Simulation summary

When a Zn atom (bonded to 4 O; 3.07 Å from the defect) at an O vacancy holding one H (charge -1; as H on metal; the missing O was bonded to 2 In, 1 Ga and 1 Zn; nearest metals Zn at 1.9 Å, In at 2.0 Å, In at 2.5 Å, Ga at 2.6 Å and Zn at 3.2 Å) in amorphous 2:1:2 indium-gallium-zinc oxide is calculated with r2SCAN (remark: such values missed their lab check; a learned potential made the glass; metals trap two of the electrons, and in HSE06 such forms are almost never as stable as charge +1; the sign means little, as η is near 1), the QCC C_Q for Zn-67 is 17.8 MHz and the electric field gradient asymmetry parameter is 0.95.
When a Zn atom (bonded to 4 O; 3.24 Å from the defect) at interstitial H (charge -1; as a hydroxyl; nearest metals In at 2.6 Å, Ga at 2.7 Å, In at 2.7 Å, In at 3.1 Å and Zn at 3.2 Å) in amorphous 10:1:1 indium-gallium-zinc oxide is calculated with LAK on r2SCAN geometries (remark: such values missed their lab check; a learned potential made the glass; metals trap two of the electrons, and in HSE06 such forms are almost never as stable as charge +1; includes a lasting rearrangement of the glass), the QCC C_Q for Zn-67 is 19.0 MHz.
When a Zn atom (bonded to 4 O; to 5 O without the defect; 2.44 Å from the defect) at an O vacancy holding one H (charge +1; as H on metal; the missing O was bonded to 1 In, 1 Ga and 2 Zn; nearest metals Ga at 1.9 Å, Zn at 2.3 Å, Zn at 2.4 Å, In at 2.5 Å and Zn at 3.2 Å) in InGaZnO<sub>4</sub> with an amorphous structure is calculated with LAK on r2SCAN geometries (remark: such values missed their lab check; a learned potential made the glass), the QCC C_Q for Zn-67 is -31.4 MHz.
We ran LAK on r2SCAN geometries on a Zn atom (neighbours O at 1.91, 1.96, 1.99 and 2.02 Å; nearest metal Zn at 3.07 Å; 2.67 Å from the defect) at interstitial H (charge +1; as a hydroxyl; nearest metals Zn at 2.5 Å, Zn at 2.7 Å, Zn at 2.8 Å, In at 2.9 Å and Ga at 3.6 Å) in amorphous 4:2:3 indium-gallium-zinc oxide (remark: such values missed their lab check; a learned potential made the glass) and found that its QCC C_Q for Zn-67 is 27.8 MHz and its electric field gradient asymmetry parameter is 0.29.
We ran HSE06 on r2SCAN geometries on a Zn atom (bonded to 4 O at 1.93 to 2.01 Å) in amorphous 1:2:1 indium-gallium-zinc oxide (quenched structure 1, no defects) (remark: such values missed their lab check; a learned potential made the glass) and found that its QCC C_Q for Zn-67 is -15.6 MHz.
We ran r2SCAN with semicore states on a Zn atom (bonded to 4 O at 1.95 to 2.03 Å) in amorphous 1:1:4 indium-gallium-zinc oxide (quenched structure 1, no defects) (remark: such values missed their lab check; a learned potential made the glass; the sign means little, as η is near 1) and found that its QCC C_Q for Zn-67 is -17.1 MHz.
We ran r2SCAN on a Zn atom (bonded to 4 O; 3.94 Å from the defect) at an O vacancy holding one H (charge +1; as H on metal; the missing O was bonded to 1 In, 2 Ga and 1 Zn; nearest metals Ga at 1.8 Å, Zn at 1.9 Å, In at 2.6 Å, Ga at 2.9 Å and Ga at 3.3 Å) in amorphous 1:3:6 indium-gallium-zinc oxide (remark: such values missed their lab check; a learned potential made the glass; includes a lasting rearrangement of the glass) and found that its QCC C_Q for Zn-67 is -27.9 MHz and its electric field gradient asymmetry parameter is 0.60.
We ran LAK on r2SCAN geometries on a Zn atom (bonded to 4 O; 3.83 Å from the defect) at an O vacancy (charge +2; the missing O was bonded to 2 In and 2 Zn; nearest metals Zn at 2.3 Å, In at 2.6 Å, Zn at 2.8 Å, In at 2.8 Å and Ga at 3.1 Å) in amorphous 5:1:3 indium-gallium-zinc oxide (remark: such values missed their lab check; a learned potential made the glass; includes a lasting rearrangement of the glass) and found that its QCC C_Q for Zn-67 is -29.9 MHz.